First-principles data

Compound & Space group & System & Method & Result \\
\hline
La4NiOS6 & P63mc & - & DFT-LDA & net moment 0.2 μB per atom \\
VWSSe3 & P3m1 & +3% biaxial strain in the (0001) plane & optB86b-vdW & net moment 0.1 μB per atom \\
ordered Si0.5Ge0.25Sn0.25 & P3m1 & - & PET-MAD-S 1.6 (machine-learned potential) & volume 24 Å³ per atom \\
HfCoNiSi2 & I-4m2 & -1.6% biaxial strain in the (001) plane & r²SCAN & density of states within about 0.2 eV of the Fermi level 0.662 states/eV per atom; energy relative to the unstrained cell 6.265 meV/atom; mean in-plane stress, positive in tension -4.923 GPa \\